InAu$_{2}$Sb in #11 by PBE => shortest interatomic distance 2.850 Å
PdPtSi$_{2}$(010) in #31, 16.7 Å film by PBE => E$_{surf}$ 1.60 J m⁻²
RuTiO$_{4}$(010) in #65, 9.9 Å film by HSE06 (remark: doubtful: this k-mesh is coarse for a metal) => work function 5.99 eV
AlIn$_{2}$P$_{3}$(010) in #44, 6.1 Å film by HSE06@PBE => computed bandgap 1.24 eV
PtS$_{2}$ in #164, 2D slab, 3 layers by r2SCAN => electron effective mass 0.38 m0
γ-P3N5 in Imm2, (100) surface, 5.2 Å film by PBEsol (remark: doubtful: it includes the strain energy of another functional's geometry) => E$_{surf}$ 2.15 J m⁻²
CoAl in R-3m, (10-10) surface, 4.6 Å film by r2SCAN => density of electronic states g(E) within roughly 0.2 eV on either side of the Fermi level 0.412 states/eV per atom, spin polarisation in the vicinity of the Fermi level 5.30 %, maximum local spin moment 1.711 μB
Ni$_{3}$Pd, slab cut parallel to the (110) plane, about 8 Å thick ({111} on the underlying cubic axes), with Au for the outermost Pd by r2SCAN => magnetization M 0.63 μB per atom
TiSiN2O in Cc by HSE06 => computed largest energy gap near the Fermi level 3.811 eV, computed highest occupied to lowest unoccupied eigenvalue gap 3.811 eV
Co$_{2}$Mo$_{3}$Si$_{3}$ in #63 by PBE => formation enthalpy -0.38 eV per atom
CoIr(11$\bar{2}$0) in #166, 6.5 Å film by PBE => work function 4.33 eV
ordered Sn$_{0.5}$Si$_{0.5}$O$_{2}$(010) in #7, 10.7 Å film by r2SCAN => computed bandgap 3.31 eV